Computed values

Calculations on Hf3Au8In13 (R3m, rhombohedral) with DFT-r2SCAN yield a net magnetic moment μ of 0.00 μB/atom.
With r²SCAN+U, we obtain for Cu3Ir4O12 (Im-3, cubic) (remark: the magnetic order is undecided) a net magnetic moment μ of 0.43 μB/atom.
Calculations on IrSiO4 (Pmma, orthorhombic) with DFT-r2SCAN (remark: the magnetic order is undecided) yield a net magnetic moment μ of 0.00 μB/atom.
Calculations on LuOsPd (P63/mmc, hexagonal) with DFT-r2SCAN yield a net magnetic moment μ of 0.00 μB/atom.
Calculations on Ba4Zn3Fe2Si3O16 (P1, triclinic) with DFT-r2SCAN yield a net magnetic moment μ of 0.00 μB/atom.
Calculations on Bi2ZrO5 (Fdd2, orthorhombic) with r²SCAN+rVV10 yield a net magnetic moment μ of 0.00 μB/atom.
Calculations on BiSc3Te6 (Pmc21) with r²SCAN+rVV10 yield a net magnetic moment μ of 0.00 μB/atom.
Calculations on YMgCuAs2 (P3m1, trigonal) with r²SCAN+rVV10 yield a net magnetic moment μ of 0.00 μB/atom.
Calculations on Sr6GeRu3SbO18 (P1) with DFT-r2SCAN yield a net magnetic moment μ of 0.00 μB/atom.
With HSE06+D3, we obtain for YBiIrO5 (P-1) a net magnetic moment μ of 0.00 μB/atom.
Calculations on AlCr2Te4 (P-3m1, trigonal) with DFT-r2SCAN yield a net magnetic moment μ of 1.00 μB/atom.
Calculations on Sr2YAlO5 (P4/mmm) with DFT-r2SCAN yield a net magnetic moment μ of 0.00 μB/atom.
With r²SCAN+rVV10, we obtain for Ag2Ta2Se5 (P21/c) (remark: the magnetic order is undecided) a net magnetic moment μ of 0.17 μB/atom.
Calculations on Sr4CoPd3 (Amm2, orthorhombic) with DFT-r2SCAN yield a net magnetic moment μ of 0.23 μB/atom.
With DFT (LDA), we obtain for V6Rh7Bi7 (R3) (remark: the magnetic order is undecided) a net magnetic moment μ of 0.10 μB/atom.
With DFT-r2SCAN, we obtain for B2 RuSi a net magnetic moment μ of 0.00 μB/atom.